First-principles data

Ba₈Pd₃Pt in R3̄m, No. 166 | r2SCAN+rVV10 | computed band gap energy E_g of the free-standing monolayer 0.00 eV
Sr(OH)Cl·4H₂O in P1̄, No. 2 | DFT-HSE06 | computed band gap energy E_g of the free-standing monolayer 6.25 eV
BaAgSeBr in R-3m | r2SCAN+rVV10 | computed band gap energy E_g of the free-standing monolayer 1.99 eV
MnMoTeO₆ in P2₁2₁2, No. 18 | DFT-HSE06 | computed band gap energy E_g of the free-standing monolayer 3.37 eV
YBrCl₂ in C2/m, No. 12 | r2SCAN+rVV10 | computed band gap energy E_g of the free-standing monolayer 4.96 eV | computed minimum direct band gap of the monolayer 4.98 eV
Sc₂CCl₂ in P3̄m1, No. 164 | DFT-HSE06 | computed band gap energy E_g of the free-standing monolayer 1.70 eV
HgSb₂F₁₂ in P1̄, No. 2 | DFT-HSE06 | computed band gap energy E_g of the free-standing monolayer 5.38 eV
BiSbI₆ in C2, No. 5 | DFT-HSE06 | computed band gap energy E_g of the free-standing monolayer 2.92 eV
Tl₂IF₅ in P1̄, No. 2 | DFT-HSE06 | computed band gap energy E_g of the free-standing monolayer 3.92 eV
TiTaSe₄ in P2/m, No. 10 | r2SCAN+rVV10 | computed band gap energy E_g of the free-standing monolayer 0.00 eV
ordered ZrTe₀.₅Se₁.₅ in C2/m, No. 12 | DFT-HSE06 | computed band gap energy E_g of the free-standing monolayer 0.54 eV
GeAsTe in Pnna, No. 52 | DFT-HSE06 | computed band gap energy E_g of the free-standing monolayer 2.11 eV